{"formula": "cubic BaFeO3", "sg": "Pm-3m", "case": "(211) slab", "xc": "DFT-r2SCAN", "E_ad of H using r²SCAN [eV]": -1.284, "*CO adsorption energy ΔE from r2SCAN [eV]": -0.24, "r2SCAN adsorption energy of H relative to that of CO [eV]": -1.04}
{"formula": "Nb6RhPd", "sg": "Pm-3", "xc": "DFT-r2SCAN", "E_ad of H using r²SCAN [eV]": -0.972}
{"formula": "Zr2Ni6Cu", "sg": "C2/m", "case": "(001) slab, slab: large", "xc": "DFT-r2SCAN", "E_ad of H using r²SCAN [eV]": -1.03}
{"formula": "YPt4In4", "sg": "P63/mmc", "case": "(0001) surface, slab: large", "xc": "DFT-r2SCAN", "E_ad of H using r²SCAN [eV]": -0.19, "*CO adsorption energy ΔE from r2SCAN [eV]": -0.885, "r2SCAN adsorption energy of H relative to that of CO [eV]": 0.69}
{"formula": "HfCoAs", "sg": "P4/nmm", "case": "(001) slab, slab: large", "xc": "DFT-r2SCAN", "E_ad of H using r²SCAN [eV]": -0.33, "*OH adsorption energy ΔE from r2SCAN [eV]": -1.948, "r2SCAN adsorption energy of H relative to that of OH [eV]": 1.62}
{"formula": "gersdorffite-P213 (nickel arsenic sulfide)", "case": "(100) slab", "xc": "DFT-r2SCAN", "E_ad of H using r²SCAN [eV]": 0.021, "*CO adsorption energy ΔE from r2SCAN [eV]": -0.72, "r2SCAN adsorption energy of H relative to that of CO [eV]": 0.74}
{"formula": "ordered Sr0.5Ca0.5Sn", "sg": "Pmma", "case": "(001) slab, slab: large", "xc": "DFT-r2SCAN", "E_ad of H using r²SCAN [eV]": -0.001, "*CO adsorption energy ΔE from r2SCAN [eV]": -0.78, "r2SCAN adsorption energy of H relative to that of CO [eV]": 0.78}
{"formula": "ZrFe2SiC", "sg": "Cmcm", "case": "(112) slab", "xc": "DFT-r2SCAN", "E_ad of H using r²SCAN [eV]": -0.897, "*CO adsorption energy ΔE from r2SCAN [eV]": -2.11, "r2SCAN adsorption energy of H relative to that of CO [eV]": 1.22}
{"formula": "Zr3Cu4Ga4", "sg": "Immm", "case": "(121) slab", "xc": "DFT-r2SCAN", "E_ad of H using r²SCAN [eV]": -0.77, "E_ad of N using r²SCAN [eV]": -1.65, "r2SCAN adsorption energy of H relative to that of N [eV]": 0.87}
{"formula": "rock-salt thorium mononitride", "sg": "Fm-3m", "case": "(100) slab", "xc": "DFT-r2SCAN", "E_ad of H using r²SCAN [eV]": -0.65, "E_ad of S using r²SCAN [eV]": -2.86, "r2SCAN adsorption energy of H relative to that of S [eV]": 2.21}
{"formula": "purple plague (AuAl2)", "sg": "Fm-3m", "case": "(111) slab", "xc": "DFT-r2SCAN", "E_ad of H using r²SCAN [eV]": -0.272, "*CO adsorption energy ΔE from r2SCAN [eV]": -0.87, "r2SCAN adsorption energy of H relative to that of CO [eV]": 0.60}
{"formula": "TiTaSi", "sg": "Fddd", "case": "(011) slab", "xc": "DFT-r2SCAN", "E_ad of H using r²SCAN [eV]": -1.02, "*OH adsorption energy ΔE from r2SCAN [eV]": -1.91, "r2SCAN adsorption energy of H relative to that of OH [eV]": 0.89}
{"formula": "NiPtSi2", "sg": "P21/m", "case": "(011) slab, slab: large", "xc": "DFT-r2SCAN", "E_ad of H using r²SCAN [eV]": -0.826}
{"formula": "Zr4RhCd", "sg": "P4/mmm", "case": "(001) slab", "xc": "DFT-r2SCAN", "E_ad of H using r²SCAN [eV]": -0.888}
{"formula": "UNiZn", "sg": "P-62m", "case": "(11-21) slab", "xc": "DFT-r2SCAN", "E_ad of H using r²SCAN [eV]": -0.64, "E_ad of S using r²SCAN [eV]": -2.54, "r2SCAN adsorption energy of H relative to that of S [eV]": 1.89}
{"formula": "TaNiGe", "sg": "Pnma", "case": "(210) slab", "xc": "DFT-r2SCAN", "E_ad of H using r²SCAN [eV]": -0.85, "*OH adsorption energy ΔE from r2SCAN [eV]": -1.489, "r2SCAN adsorption energy of H relative to that of OH [eV]": 0.64}
{"formula": "Ni3Ga", "sg": "Pm-3m", "case": "(111) surface, slab: large", "xc": "DFT-r2SCAN", "E_ad of H using r²SCAN [eV]": -0.83, "*CO adsorption energy ΔE from r2SCAN [eV]": -2.152, "r2SCAN adsorption energy of H relative to that of CO [eV]": 1.32}
{"formula": "Ni2BeSi", "sg": "Fm-3m", "case": "(110) surface", "xc": "DFT-r2SCAN", "E_ad of H using r²SCAN [eV]": -0.58, "*CO adsorption energy ΔE from r2SCAN [eV]": -1.32, "r2SCAN adsorption energy of H relative to that of CO [eV]": 0.74}
{"formula": "Mn11Pd21", "sg": "P4/mmm", "case": "(111) slab", "xc": "DFT-r2SCAN", "E_ad of H using r²SCAN [eV]": -0.56, "E_ad of O using r²SCAN [eV]": -0.30, "r2SCAN adsorption energy of H relative to that of O [eV]": -0.26}
{"formula": "CuSn2As3", "sg": "Cc", "case": "(010) slab", "xc": "DFT-r2SCAN", "E_ad of H using r²SCAN [eV]": -0.27, "*CH3 adsorption energy ΔE from r2SCAN [eV]": 0.22, "r2SCAN adsorption energy of H relative to that of CH3 [eV]": -0.49}
{"formula": "cubic perovskite BaNbO3", "sg": "Pm-3m", "case": "(100) slab", "xc": "DFT-r2SCAN", "E_ad of H using r²SCAN [eV]": -0.41, "*OH adsorption energy ΔE from r2SCAN [eV]": -1.819, "r2SCAN adsorption energy of H relative to that of OH [eV]": 1.41}
{"formula": "ordered Cu2Te2.5Se0.5", "sg": "Pmmn", "case": "(100) slab", "xc": "DFT-r2SCAN", "E_ad of H using r²SCAN [eV]": 0.25}
{"formula": "Pd3Tl2SeS", "sg": "R3m", "case": "(0001) surface", "xc": "DFT-r2SCAN", "E_ad of H using r²SCAN [eV]": 0.02, "E_ad of S using r²SCAN [eV]": -0.245, "r2SCAN adsorption energy of H relative to that of S [eV]": 0.26}
{"formula": "Ti2FeRu3Rh2B2", "sg": "Pbam", "case": "(001) surface, slab: large", "xc": "DFT-r2SCAN", "E_ad of H using r²SCAN [eV]": -0.891}
{"formula": "C15 NbCo2", "sg": "Fd-3m", "case": "(111) slab", "xc": "DFT-r2SCAN", "E_ad of H using r²SCAN [eV]": -0.88, "*OH adsorption energy ΔE from r2SCAN [eV]": -1.535, "r2SCAN adsorption energy of H relative to that of OH [eV]": 0.65}
{"formula": "Pt3Ge", "sg": "I4/mcm", "case": "(101) surface", "xc": "DFT-r2SCAN", "E_ad of H using r²SCAN [eV]": -0.61, "E_ad of S using r²SCAN [eV]": -1.584, "r2SCAN adsorption energy of H relative to that of S [eV]": 0.97}
{"formula": "milotaite (PdSbSe)", "case": "(100) slab", "xc": "DFT-r2SCAN", "E_ad of H using r²SCAN [eV]": 0.11, "*OOH adsorption energy ΔE from r2SCAN [eV]": 3.773, "r2SCAN adsorption energy of H relative to that of OOH [eV]": -3.67}
{"formula": "Ti3IrO", "sg": "Cmcm", "case": "(130) slab", "xc": "DFT-r2SCAN", "E_ad of H using r²SCAN [eV]": -1.06, "*CH3 adsorption energy ΔE from r2SCAN [eV]": -0.51, "r2SCAN adsorption energy of H relative to that of CH3 [eV]": -0.56}
{"formula": "BiCo2O6", "sg": "P-31m", "case": "(0001) surface, slab: large", "xc": "DFT-r2SCAN", "E_ad of H using r²SCAN [eV]": -2.13, "*CH3 adsorption energy ΔE from r2SCAN [eV]": -0.86, "r2SCAN adsorption energy of H relative to that of CH3 [eV]": -1.27}
{"formula": "ZrTa2B6", "sg": "P6/mmm", "case": "(11-21) slab", "xc": "DFT-r2SCAN", "E_ad of H using r²SCAN [eV]": -0.59, "*OH adsorption energy ΔE from r2SCAN [eV]": -1.038, "r2SCAN adsorption energy of H relative to that of OH [eV]": 0.44}
{"formula": "HfPdAu2", "sg": "Pmmn", "case": "(001) surface", "xc": "DFT-r2SCAN", "E_ad of H using r²SCAN [eV]": -0.18, "E_ad of N using r²SCAN [eV]": 0.19, "r2SCAN adsorption energy of H relative to that of N [eV]": -0.375}
{"formula": "TiVO3", "sg": "R-3", "case": "(01-12) surface, slab: large", "xc": "DFT-r2SCAN", "E_ad of H using r²SCAN [eV]": 0.15, "E_ad of N using r²SCAN [eV]": 0.39, "r2SCAN adsorption energy of H relative to that of N [eV]": -0.242}